{"formula": "amorphous In-Zn oxide (In:Zn = 1:3)", "case": "Zn atom (bonded to 5 O at 1.96 to 2.45 Å), defect-free, quenched sample 2", "xc": "r2SCAN", "remark": "such values missed their lab check; a learned potential made the glass", "nuclear quadrupole coupling constant C_Q of ⁶⁷Zn [MHz]": 17.4, "ηQ": 0.74}
{"formula": "amorphous Al2O3 between Mo(110) electrodes with 6.2 more O per nm²", "case": "O atom (bonded to 1 Al at 1.88 Å and 3 Mo at 2.06 to 2.17 Å; 1.2 Å outside the electrode's outer plane) in a stack", "xc": "r2SCAN ΔSCF", "remark": "atoms' shifts narrowly missed their lab check; one small model of the interface; the stack has a lower, rebuilt form; the oxide's binding energies are probably too high", "oxygen 1s photoelectron binding energy Eb below the Fermi level, calibrated to one experimental reference line [eV]": 530.91}
{"formula": "gas-phase ion-pair formation e⁻ + Ni(CO)2(CNMe) → Ni(CO)2⁺ + CNMe⁻ (as loosely held pieces) + e⁻", "case": "CNMe: methyl isocyanide", "xc": "ωB97M-V//ωB97X-D3(BJ)", "remark": "not checked against measurements; far from the other functionals; the double hybrid and the other functionals disagree", "thermochemical onset at 0 K [eV]": 8.88}
{"formula": "(10-10)-plane 180° domain wall of wz-Al0.333Ga0.667N", "case": "zigzag IDB*, single disorder realization, 216 sites", "xc": "PBEsol on r2SCAN+rVV10 geometries", "remark": "not checked against measurements", "domain wall energy density [mJ/m²]": 305, "average activation energy per unit wall area for moving a flat domain wall by one step [mJ/m²]": 522}
{"formula": "OSG network (SiCOH) of composition Si22C22O33H66 with as many CH3 groups as silicon atoms", "case": "one N2 molecule, static structure, most stable location in one simulation box, center-to-nearest-atom distance in undisturbed glass: 2.16 Å, shortest contact: N···H 2.58 Å", "xc": "r2SCAN+rVV10", "remark": "the glass is a bond-switching model", "highest harmonic vibrational wavenumber of the guest in the rigid glass [cm^-1]": 2490, "guest harm. vib. freq. (2nd highest, glass fixed) [cm^-1]": 110, "3rd highest harmonic normal-mode frequency of the gas species with the glass network fixed [cm^-1]": 100, "4th highest harmonic frequency of the guest (host atoms fixed) [cm^-1]": 90, "5th highest harmonic frequency of the guest (host atoms fixed) [cm^-1]": 70, "6th highest harmonic frequency of the guest (host atoms fixed) [cm^-1]": 50}
{"formula": "amorphous In-Zn oxide (In:Zn = 2:1)", "case": "In atom (neighbours O at 2.05, 2.08, 2.16, 2.19 and 2.21 Å; nearest metal In at 3.04 Å; 2.76 Å from the defect) at an O vacancy (charge +2; the missing O was bonded to 3 In; nearest metals In at 2.2 Å, In at 2.2 Å, In at 2.8 Å, In at 3.3 Å and In at 3.6 Å)", "xc": "LAK on r2SCAN geometries", "remark": "such values missed their lab check, which had only other elements; a learned potential made the glass; includes a lasting rearrangement of the glass", "¹¹⁵In NMR quadrupolar coupling parameter C_Q [MHz]": 166, "ηQ": 0.34}
{"formula": "HCl/Si(111):H, with each top-layer Si bonded to a single H", "case": "undissociated, 0.87 molecules/nm²", "xc": "r2SCAN+rVV10", "distortion energy of the surface on adsorption [eV]": 0.00, "adsorbate contribution to the deformation energy [eV]": 0.00, "interaction energy between the distorted adsorbate and distorted surface [eV]": -0.12, "ΔEc,nl on adsorption (nonlocal dispersion term) [eV]": -0.07, "ZPE change on adsorption [eV]": 0.02, "highest-frequency harmonic mode of the adsorbate [cm^-1]": 2832}
{"formula": "B substituting for Si at the metastable form of the coincidence interface of tetragonal MoSi2(110) with O-terminated α-quartz SiO2(0001)", "case": "one solute atom per 1.59 nm², matched at 9:7 surface cells, rotated by 19°, SiO2 strained by 4.4% and 4%", "xc": "r2SCAN", "remark": "not checked against measurements; an idealized interface, with no sites tried inside the SiO2; the partner has distorted; the clean interface may be only metastable; the host has moments that may be an artifact; the solute relaxes over 1 Å off that site", "impurity segregation energy at the most favourable site with respect to a substitutional lattice site in bulk MoSi2 (negative = exothermic) [eV]": -1.21}
{"formula": "solution-phase process H2O2 + [Al(OH)3(NH2)]⁻ → NH3 + [Al(OH)3(OOH)]⁻ (solvent: water)", "case": "non-ionized species at 1 mol·L⁻¹ in pure water, solvent not modeled explicitly", "xc": "ωB97M-V/C-PCM//B3LYP-D4", "remark": "checked against only a few measurements", "Gibbs free energy of reaction at 25 °C [kJ/mol]": -72.7}
{"formula": "aqueous conversion of [Ce(C2H3O2)(H2O)7]²⁺ (tricapped trigonal prismatic, doublet, ligand bound by 2 carboxyl O) to [Ce(C2H3O2)(H2O)8]²⁺ (capped square antiprismatic, doublet, ligand bound by 1 carboxyl O)", "case": "balanced by liquid water; ligand, in any protonation state: acetate", "xc": "LC-ωPBE-D3(BJ)/SMD//B3LYP-D4 with no outer waters", "remark": "not checked against measurements", "change in standard Gibbs free energy at 25 °C [kJ/mol]": 8.7}
{"formula": "amorphous InGaZnO_x (In/Ga/Zn molar ratio 1/2/1)", "case": "O atom (neighbours Ga at 1.84 Å (which has 4 O), Zn at 1.92 Å (4 O), In at 2.06 Å (5 O); 2.42 Å from the defect) at interstitial H (charge 0; as H on metal; nearest metals Zn at 1.8 Å, Ga at 2.5 Å, Ga at 2.9 Å, Ga at 3.0 Å and Ga at 3.1 Å)", "xc": "r2SCAN", "remark": "a learned potential made the glass; this form is never the stable one in HSE06", "l = 0 component of the spin population in the atom's PAW augmentation sphere [electrons]": 0.005, "α minus β p-electron population in the atom's PAW sphere [electrons]": 0.060}
{"formula": "amorphous InGaZnO_x (In/Ga/Zn molar ratio 2/1/2)", "case": "O atom (of those within 4 Å) whose 1s level changes most at interstitial H (charge -1)", "xc": "r2SCAN ΔSCF", "remark": "not checked against measurements; a learned potential made the glass; some sites aren't minima in HSE06; some sites include a lasting rearrangement of the glass; most sites probably have a lower form", "1σ spread of the O 1s core-level binding-energy shift over 16 sites [eV]": 0.33}